First-principles data

When a (100)-oriented PdRhP surface (space group F-43m) is calculated with DFT (PBEsol), the surface energy σ is 1.43 J/m2.

We ran r2SCAN meta-GGA on a (01-12)-oriented HfGa2MgN4 surface (space group R-3m) and found that its surface energy σ is 1.27 J/m2.

When a (001)-oriented Au3Pd2Hf surface (space group P4/mmm) is calculated with r2SCAN meta-GGA, the surface energy σ is 0.84 J/m2.

We ran r2SCAN meta-GGA on a (100)-oriented Hf3ScCsO8 surface (space group Cm) and found that its surface energy σ is 0.76 J/m2.

When the (001) surface of Au2InSb (space group Pm) is calculated with r2SCAN meta-GGA, the surface energy σ is 0.45 J/m2.

When a (001)-oriented Cs2Te2S surface (space group Cc) is calculated with r2SCAN+rVV10, the surface energy σ is 0.24 J/m2.

We ran r2SCAN meta-GGA on the (331) surface of MgPdSn (space group F-43m) and found that its surface energy σ is 1.00 J/m2.

When a (02-27)-oriented Sc4Ba3O9 surface (space group R-3) is calculated with r2SCAN meta-GGA (remark: perhaps lowered by a distortion), the surface energy σ is 1.07 J/m2.

We ran r2SCAN+rVV10 on the (102) surface of Sn5P12S5 (space group P21) (remark: perhaps lowered by a distortion) and found that its surface energy σ is 0.40 J/m2.

We ran r2SCAN meta-GGA on the (001) surface of V2MnFe6Al3 (space group Immm) (remark: may be polar) and found that its surface energy σ is 2.51 J/m2.

We ran r2SCAN+rVV10 on a (102)-oriented LaPb4TlSe6 surface (space group I4_1/amd) (remark: perhaps lowered by a distortion) and found that its surface energy σ is 0.43 J/m2.

We ran r2SCAN meta-GGA on the (01-12) surface of CoRu3Sb9Te3 (space group R-3) (no spin) (remark: may be polar) and found that its surface energy σ is 0.96 J/m2.

We ran r2SCAN+rVV10 on the (010) surface of BiRuTe (space group P21/c) and found that its surface energy σ is 1.15 J/m2.

When a (001)-oriented SnZn2As2Se surface (space group I-4m2) is calculated with r2SCAN meta-GGA (remark: may be polar), the surface energy σ is 1.52 J/m2.

When a (10-14)-oriented Re2Cr3C4 surface (space group R3m) (spin-unpolarized) is calculated with r2SCAN meta-GGA, the surface energy σ is 3.22 J/m2.

We ran r2SCAN meta-GGA on a (111)-oriented Al6Tl8Si6O24ClF surface (space group P23) and found that its surface energy σ is 0.99 J/m2.

We ran r2SCAN meta-GGA on the (110) surface of ZrNb7 (space group Im-3m) and found that its surface energy σ is 2.05 J/m2.

We ran r2SCAN+rVV10 on a (110)-oriented Bi4Ti surface (space group P4/mcc) and found that its surface energy σ is 0.43 J/m2.

When a (100)-oriented TiAlCaN3 surface (space group Cc) is calculated with r2SCAN meta-GGA (remark: may be polar), the surface energy σ is 1.71 J/m2.

We ran r2SCAN meta-GGA on the (130) surface of PdSn4 (space group Ccce) and found that its surface energy σ is 0.54 J/m2.

When a (110)-oriented wurtzite-derived Mg2SbN3 surface is calculated with r2SCAN meta-GGA, the surface energy σ is 1.76 J/m2.

When the (102) surface of Y2Bi3Te (space group P4/nmm) is calculated with r2SCAN+rVV10, the surface energy σ is 0.66 J/m2.

We ran r2SCAN meta-GGA on the (11-20) surface of Y3ZrO6 (space group R-3) and found that its surface energy σ is 1.11 J/m2.

When a (11-2)-oriented Ca2O2F2 surface (space group C2/m) is calculated with r2SCAN+rVV10, the surface energy σ is 0.83 J/m2.